DFT results

We ran GGA-PBEsol on a Cl(i) center in 4H-carborundum (in the lowest form on its migration path) (remark: a rival form or path lies close; not checked against measurements) and found that its lowest eigenvalue of the elastic dipole tensor in charge state -1, with the Fermi level at the VBM (positive for lattice expansion) is 16.8 eV, its intermediate principal value of the elastic dipole tensor (positive = expansive) for charge state -1, Fermi level at the VBM is 18.6 eV and its highest elastic dipole principal value for the defect with charge -1, Fermi level at the top of the valence band (expansion positive) is 41.8 eV.